First-principles data

crystal	space group	method	remark	result
TcNi8Mg27O36	P4/mmm	r2SCAN+U	the magnetic order is undecided	largest atomic moment 1.66 μB; lead of parallel spins over the best other order -80 meV per magnetic atom
tetragonal antiperovskite Cr3AsN	-	r2SCAN	the magnetic order is undecided	largest atomic moment 2.56 μB; magnetisation 0.21 T; size of the spin polarisation at Fermi level 13 %; lead of parallel spins over the best other order -255 meV per magnetic atom
Cu4La3BaO12	Im-3	r2SCAN	-	largest atomic moment 0.42 μB; magnetisation 0.00 T; size of the spin polarisation at Fermi level 0.00 %; lead of parallel spins over the best other order -11 meV per magnetic atom
TiMn6Al5	Immm	r2SCAN	-	largest atomic moment 3.37 μB; magnetisation 1.24 T; size of the spin polarisation at Fermi level 33 %; lead of parallel spins over the best other order 40 meV per magnetic atom
AlZn3CuPt9Ni2	Pmmm	r2SCAN	-	largest atomic moment 1.05 μB; magnetisation 0.00 T; size of the spin polarisation at Fermi level 0.00 %; lead of parallel spins over the best other order -10 meV per magnetic atom
Nb5Te2Br8	C2/m	r2SCAN+D4	the magnetic order is undecided	largest atomic moment 0.18 μB; magnetisation 0.00 T; lead of parallel spins over the best other order -6.8 meV per magnetic atom
VGaO2	R-3m	r2SCAN	-	largest atomic moment 1.34 μB; magnetisation 0.00 T; size of the spin polarisation at Fermi level 0.00 %; lead of parallel spins over the best other order -26 meV per magnetic atom
NbTi7RhLa7Sb8O48	P3	r2SCAN	the magnetic order is undecided	largest atomic moment 2.26 μB; magnetisation 0.04 T; lead of parallel spins over the best other order 0.0 meV per magnetic atom
Co3CrHf2	R-3m	r2SCAN	-	largest atomic moment 2.22 μB; magnetisation 0.73 T; size of the spin polarisation at Fermi level 6 %; lead of parallel spins over the best other order 24 meV per magnetic atom
V8O16H10S	P-1	r2SCAN	the magnetic order is undecided	largest atomic moment 1.57 μB; magnetisation 0.56 T; lead of parallel spins over the best other order 0.4 meV per magnetic atom
AgNi4O8	I4/m	r2SCAN	-	largest atomic moment 0.32 μB; magnetisation 0.09 T; size of the spin polarisation at Fermi level 100 %; lead of parallel spins over the best other order 10 meV per magnetic atom
NbRuNa2O6	I212121	r2SCAN	-	largest atomic moment 1.49 μB; magnetisation 0.00 T; lead of parallel spins over the best other order -34.3 meV per magnetic atom